We ran LAK on r2SCAN geometries on wurtzite CdSe (P63mc) with In on 1.39% of the Cd sites (2.4×10²⁰ cm⁻³) (periodic array of neutral dopants, at the undoped r2SCAN+rVV10 lattice, no spin-orbit coupling) (remark: not checked against measurements) and found that its dopant scattering potential for electrons (rms matrix element times cell volume, between states 0.30 Å⁻¹ apart and 0.56 eV from the band edge) is 250 eV Å³.

We ran TASK on r2SCAN geometries on ZnO (P63mc) with Mn on 2.78% of the Zn sites (1.2×10²¹ cm⁻³) (periodic array of neutral dopants, at the undoped r2SCAN lattice, no spin-orbit coupling) (remark: not checked against measurements) and found that its dopant scattering potential for electrons (rms matrix element times cell volume, between states 0.60 Å⁻¹ apart and 1.05 eV from the band edge) is 30 eV Å³.

When InAs (space group F-43m) doped with 5.6×10²⁰ cm⁻³ Sc occupying 3.12% of the In sublattice (periodic array of neutral dopants, at the undoped r2SCAN+rVV10 lattice, no spin-orbit coupling) is calculated with r²SCAN (remark: not checked against measurements), the dopant scattering potential for electrons (rms matrix element times cell volume, between states 0.90 Å⁻¹ apart and 1.27 eV from the band edge) is 100 eV Å³.

We ran TASK on r2SCAN geometries on InP (F-43m) with N on 6.25% of the P sites (1.2×10²¹ cm⁻³) (periodic array of neutral dopants, at the undoped r2SCAN+rVV10 lattice, no spin-orbit coupling) (remark: not checked against measurements) and found that its dopant scattering potential for electrons (rms matrix element times cell volume, between states 1.07 Å⁻¹ apart and 0.81 eV from the band edge) is 140 eV Å³.

When silicon-doped γ-InSe, R3m, with Si substituting for 3.12% of the In atoms (5.3×10²⁰ /cm³) (bulk layered crystal, periodic array of neutral dopants, site beside 3 Se and 1 In (in its layer's upper half, along z), at the undoped r2SCAN+rVV10 lattice, site symmetry 3m, no spin-orbit coupling) is calculated with TASK on r2SCAN+rVV10 geometries (remark: not checked against measurements; another form is close in energy, and other methods may prefer it), the dopant scattering potential for electrons (rms matrix element times cell volume, between states 0.94 Å⁻¹ apart and 0.76 eV from the band edge) is 12 eV Å³.

We ran r2SCAN on r2SCAN+rVV10 geometries on hexagonal MoS2 (2H, P63/mmc) with 6.25% Cl occupancy of the S site (2.3×10²¹ Cl atoms/cm³) (bulk layered crystal, periodic array of neutral dopants, at the undoped r2SCAN+rVV10 lattice, site symmetry 3m, no spin-orbit coupling) (remark: not checked against measurements; another form is close in energy, and other methods may prefer it; its carriers are neither clearly free nor bound) and found that its dopant scattering potential for electrons (rms matrix element times cell volume, between states 1.14 Å⁻¹ apart and 0.02 eV from the band edge) is 35 eV Å³.

We ran TASK on r2SCAN geometries on heavily doped β-Ga2O3 (C2/m) in which V occupies 1.67% of the Ga positions (N_V = 6.3×10²⁰ cm⁻³) (periodic array of neutral dopants, site beside 6 O, at the undoped r2SCAN lattice, no spin-orbit coupling) (remark: not checked against measurements) and found that its dopant scattering potential for electrons (rms matrix element times cell volume, between states 0.56 Å⁻¹ apart and 0.92 eV from the band edge) is 39 eV Å³.

When the P63mc phase of AlN incorporating 1.3×10²¹ B atoms per cm³ in place of 2.78% of its Al atoms (periodic array of neutral dopants, at the undoped r2SCAN lattice, no spin-orbit coupling) is calculated with TASK on r2SCAN geometries (remark: not checked against measurements), the dopant scattering potential for electrons (rms matrix element times cell volume, between states 0.63 Å⁻¹ apart and 0.80 eV from the band edge) is 44 eV Å³.

When MoS2 (2H polytype, P63/mmc) containing 7.7×10²⁰ Re atoms per cm³ on 4.17% of its Mo lattice sites (bulk layered crystal, periodic array of neutral dopants, at the undoped r2SCAN+rVV10 lattice, no spin-orbit coupling) is calculated with LAK on r2SCAN+rVV10 geometries (remark: not checked against measurements), the dopant scattering potential for electrons (rms matrix element times cell volume, between states 1.32 Å⁻¹ apart and 0.00 eV from the band edge) is 91 eV Å³.

When InGaZnO4 (R3m) with B on 6.25% of the Ga sites (7.7×10²⁰ cm⁻³) (crystal with Ga and Zn in separate layers, periodic array of neutral dopants, at the undoped r2SCAN lattice, site symmetry m, no spin-orbit coupling) is calculated with LAK on r2SCAN geometries (remark: not checked against measurements), the dopant scattering potential for electrons (rms matrix element times cell volume, between states 0.60 Å⁻¹ apart and 1.09 eV from the band edge) is 22 eV Å³.

We ran LAK on r2SCAN geometries on GaAlAs2 (P-4m2) with Se on 6.25% of the As sites (1.4×10²¹ cm⁻³) (ordered alloy, periodic array of neutral dopants, at the undoped r2SCAN lattice, no spin-orbit coupling) (remark: not checked against measurements) and found that its dopant scattering potential for electrons (rms matrix element times cell volume, between states 1.11 Å⁻¹ apart and 0.00 eV from the band edge) is 41 eV Å³.

When InP (F-43m) with Al on 6.25% of the In sites (1.2×10²¹ cm⁻³) (periodic array of neutral dopants, at the undoped r2SCAN+rVV10 lattice, no spin-orbit coupling) is calculated with TASK on r2SCAN geometries (remark: not checked against measurements), the dopant scattering potential for electrons (rms matrix element times cell volume, between states 1.07 Å⁻¹ apart and 0.81 eV from the band edge) is 28 eV Å³.